Calculated properties

An O atom (neighbours Ga at 1.84 Å (which has 4 O), Zn at 1.94 Å (4 O), In at 2.06 Å (3 O); 2.83 Å from the defect) at an O vacancy holding one H (charge 0; as H on metal; the missing O was bonded to 2 In and 2 Zn; nearest metals Zn at 1.9 Å, In at 2.0 Å, In at 2.5 Å, Zn at 2.8 Å and In at 3.5 Å) in amorphous InGaZnO4 (cooled at 270 K/ps) was studied in DFT-r2SCAN (remark: a learned potential made the glass; this form is never the stable one in HSE06), where its site-projected s spin magnetisation (PAW sphere) equals 0.006 electrons and its α minus β p-electron population in the atom's PAW sphere equals 0.069 electrons.